{"formula": "P63mc GaN containing 2.7×10²¹ cm⁻³ of Sn_N substitutional defects (6.25% of N sites)", "case": "periodic array of neutral dopants, at the undoped r2SCAN lattice, no spin-orbit coupling", "xc": "HSE06 on r2SCAN geometries", "remark": "not checked against measurements", "calculated centre of gravity of the lowest majority-spin impurity band in the gap above the valence-band edge [eV]": 1.01, "calculated lower band edge of the lowest impurity band in the majority-spin channel inside the gap, above the valence-band top [eV]": 0.72, "calculated top of the lowest majority-spin impurity band in the gap above the valence band edge [eV]": 1.34, "occupancy f of the lowest majority-spin impurity band (IB) in the gap [%]": 100, "Sn weight of the lowest majority-spin impurity band in the band gap [%]": 37, "weight on atoms neighboring Sn of the lowest majority-spin impurity band in the band gap [%]": 32}
{"formula": "AlN (P63mc) with Te on 6.25% of the N sites (3.0×10²¹ cm⁻³)", "case": "periodic array of neutral dopants, at the undoped r2SCAN lattice, no spin-orbit coupling", "xc": "LAK on r2SCAN geometries", "remark": "not checked against measurements; the structure may be peculiar to so small a cell", "calculated centre of gravity of the lowest majority-spin impurity band in the gap above the valence-band edge [eV]": 0.28, "calculated lower band edge of the lowest impurity band in the majority-spin channel inside the gap, above the valence-band top [eV]": -0.04, "calculated top of the lowest majority-spin impurity band in the gap above the valence band edge [eV]": 1.35, "occupancy f of the lowest majority-spin impurity band (IB) in the gap [%]": 100, "Te weight of the lowest majority-spin impurity band in the band gap [%]": 43, "weight on atoms neighboring Te of the lowest majority-spin impurity band in the band gap [%]": 9}
{"formula": "InAlP2 (P-4m2) with O on 3.12% of the P sites (6.8×10²⁰ cm⁻³)", "case": "ordered alloy, periodic array of neutral dopants, at the undoped r2SCAN lattice, no spin-orbit coupling", "xc": "r²SCAN", "remark": "not checked against measurements", "calculated centre of gravity of the lowest majority-spin impurity band in the gap above the valence-band edge [eV]": 0.57, "calculated lower band edge of the lowest impurity band in the majority-spin channel inside the gap, above the valence-band top [eV]": 0.44, "calculated top of the lowest majority-spin impurity band in the gap above the valence band edge [eV]": 0.62, "occupancy f of the lowest majority-spin impurity band (IB) in the gap [%]": 100, "O weight of the lowest majority-spin impurity band in the band gap [%]": 11, "weight on atoms neighboring O of the lowest majority-spin impurity band in the band gap [%]": 40}
{"formula": "hexagonal 2H-WSe2 (P63/mmc) with W sites 4.17% occupied by Fe (6.7×10²⁰ dopants/cm³)", "case": "bulk layered crystal, periodic array of neutral dopants, at the undoped r2SCAN+rVV10 lattice, site symmetry -6m2, no spin-orbit coupling", "xc": "r2SCAN on r2SCAN+rVV10 geometries", "remark": "not checked against measurements; another form is close in energy, and other methods may prefer it; the valence band edge is ill-defined", "calculated centre of gravity of the lowest majority-spin impurity band in the gap above the valence-band edge [eV]": 0.11, "calculated lower band edge of the lowest impurity band in the majority-spin channel inside the gap, above the valence-band top [eV]": 0.03, "calculated top of the lowest majority-spin impurity band in the gap above the valence band edge [eV]": 0.14, "occupancy f of the lowest majority-spin impurity band (IB) in the gap [%]": 100, "Fe weight of the lowest majority-spin impurity band in the band gap [%]": 24, "weight on atoms neighboring Fe of the lowest majority-spin impurity band in the band gap [%]": 57}